Simulation summary

1. TlPbZrTaO6 (space group R3m): r2SCAN V/N 14 Å³/atom
2. U2Cr2C3 (uranium chromium carbide) (space group C2/m, monoclinic): r2SCAN, from the optical spectrum free-carrier plasma frequency ωp 1.83 eV
3. Nb2MoAl (space group P42/mmc): r2SCAN calculated density 7.72 g/cm3, energy relative to the most stable decomposition products 58 meV/atom, cohesive energy Ec 5.75 eV/atom, DOS at EF 0.99 per eV per atom
4. SrPb4Se5 (strontium lead selenide) (space group R-3m, rhombohedral): AMSET without the carriers' screening of phonons (r2SCAN's bands fitted to HSE06's, with spin-orbit coupling) POP share of the total electron scattering rate at 600 K (pure crystal) 98 %, n-type power factor anisotropy at 600 K (AMSET, best-axis peak over worst-axis value at the same doping) 481.8, peak n-type thermoelectric power factor S²σ at 600 K along the most favorable axis, from AMSET 4.3 μW/(cm K²), σ (AMSET, ne = 10¹⁹ cm⁻³, T = 600 K) 81 S/cm, electron drift mobility μ computed using AMSET at a carrier density of 10¹⁹ cm⁻³ and 600 K 51 cm²/(V s)
5. CsHgScSe3 (cesium mercury scandium selenide) (space group P3m1, trigonal): HSEsol V/N 28 Å³/atom
6. ZnInGaSnP4 (space group I-4): HSE06+D3 theoretical minimum vertical gap between the valence and conduction bands 1.68 eV
7. Cu4Zn5CoS10 (copper zinc cobalt sulfide) (space group R3m, rhombohedral): r2SCAN K0 82 GPa
8. Mg13Ni10O24 (magnesium nickel oxide) (space group P-1, triclinic): r2SCAN+U calculated density 4.86 g/cm3, energy relative to the most stable decomposition products 22 meV/atom
9. ScZrNi4B4C2 (space group P4/mmm, tetragonal): r2SCAN K0 222 GPa
10. intermetallic RuPtIn2 (space group Fm-3m, cubic): r2SCAN+rVV10 ΔHf -0.3 eV/atom
11. intermetallic PdCu5Zn6 (space group P-3m1, trigonal): r2SCAN line resistivity at 8 nm linewidth and 300 K (square cross-section, r2SCAN) 12.8 μΩ·cm
12. Sr4Sb2Se(130) (space group Pbam, orthorhombic): r2SCAN+rVV10 specific surface energy 0.7 J/m^2
13. B5As4P (space group I-4, tetragonal): r2SCAN calculated density 4.82 g/cm3, energy relative to the most stable decomposition products 25 meV/atom, cohesive energy Ec 4.76 eV/atom
14. CaB2O4(I): HSE06 theoretical minimum vertical gap between the valence and conduction bands 7.31 eV
15. MoTeSe (space group P-3m1, trigonal), temperature: 900, bands: hse06, carriers: electrons, doping: 19: AMSET without the carriers' screening of phonons (r2SCAN's bands fitted to HSE06's, with spin-orbit coupling) AMSET-calculated electron mobility μe at 900 K 92 cm²/(V s), μe (AMSET, 900 K, second-best axis) 102 cm²/(V s), POP share of the total electron scattering rate at 900 K (pure crystal) 82 %, polar optical phonon scattering rate of electrons in the pure crystal at 900 K 18.7 per ps, electron drift mobility μ computed using AMSET at a carrier density of 10¹⁹ cm⁻³ and 900 K 57 cm²/(V s), σ (AMSET, ne = 10¹⁹ cm⁻³, T = 900 K) 92 S/cm
16. Ba2AsF (space group R-3m, rhombohedral): r2SCAN V/N 30 Å³/atom
17. Sn2GeI6 (space group R-3, rhombohedral): r2SCAN+rVV10 V/N 39 Å³/atom
18. gamma-Mg2GeO4(211): r2SCAN specific surface energy 1.9 J/m^2
19. Sc2Mg3Ga2B8 (scandium magnesium gallium boride) (space group P-3m1, trigonal): r2SCAN theoretical band gap Eg 0.0 eV
20. MgCdZnP2 (space group P3m1): r2SCAN+rVV10 calculated density 4.46 g/cm3, energy relative to the most stable decomposition products 28 meV/atom, cohesive energy Ec 2.77 eV/atom
21. CaHf6TiCo6PtSb7As (space group R3m, rhombohedral): r2SCAN K0 126 GPa
22. PdTi4N3 (space group P63/mmc): r2SCAN theoretical band gap Eg 0.0 eV
23. Sc2PdSi3 (space group Fmmm): r2SCAN magnetic moment 0.0 Bohr magnetons per atom
24. CsIr3Te8 (cesium iridium telluride) (space group P-1, triclinic), non-spin-polarized: r2SCAN V/N 32 Å³/atom